{"formula": "Ti2InC MAX phase", "case": "-0.75% uniaxial strain along [0001]", "xc": "PBEsol", "calculated band gap [eV]": 0.00, "experimental value": "unstrained Ti2InC (P63/mmc): band gap 0 eV (a metal, no gap)"}
{"formula": "In2GaP3 (indium gallium phosphide)", "sg": "P3m1", "case": "-0.75% biaxial strain in the (0001) plane", "xc": "QSGW", "calculated band gap [eV]": 1.76}
{"formula": "FeNi2ZnN (iron nickel zinc nitride)", "sg": "P4/mmm", "xc": "PBEsol+SOC", "calculated band gap [eV]": 0.00}
{"formula": "AgHS", "sg": "Aem2", "case": "-1.5% biaxial strain in the (100) plane", "xc": "rVV10", "calculated band gap [eV]": 1.66}
{"formula": "InAl3N2As2", "sg": "P3m1", "case": "+1.2% shear strain between [1-100] and [11-20]", "xc": "HSE06", "calculated band gap [eV]": 0.00}
{"formula": "HfZr4S3Se7", "sg": "P3m1", "case": "+3% uniaxial strain along [11-20], other dimensions held", "xc": "HSE06+D3(BJ)", "calculated band gap [eV]": 1.11}
{"formula": "Ge3Se4O2", "sg": "P1", "xc": "evGW0@PBEsol", "calculated band gap [eV]": 2.53}
{"formula": "Mg3HfZr2N6 (magnesium hafnium zirconium nitride)", "sg": "C2/m", "xc": "HSE06", "calculated band gap [eV]": 2.10}
{"formula": "GaSbS2", "sg": "P2/c", "xc": "HSE06", "calculated band gap [eV]": 0.00}
{"formula": "CuBr3 (copper bromide)", "sg": "R-3m", "xc": "LDA", "calculated band gap [eV]": 0.00}
{"formula": "Rb3AuC4N4", "sg": "R3c", "xc": "evGW@r2SCAN", "calculated band gap [eV]": 7.57}
{"formula": "WOBr3", "sg": "C2/m", "case": "-2% uniaxial strain along [100]", "xc": "HSE06", "calculated band gap [eV]": 0.00}
{"formula": "La-Fe-Ga compound LaFeGa5", "sg": "P4/mmm", "case": "on the lattice of ScFeGa5", "xc": "r2SCAN+rVV10", "calculated band gap [eV]": 0.00}
{"formula": "TiAsPS6", "sg": "R3", "xc": "HSE06+D3", "calculated band gap [eV]": 2.23}
{"formula": "ZrSn2", "sg": "Fddd", "xc": "SCAN", "calculated band gap [eV]": 0.00}
{"formula": "LaC", "sg": "I4/mmm", "xc": "HSE03", "calculated band gap [eV]": 0.00}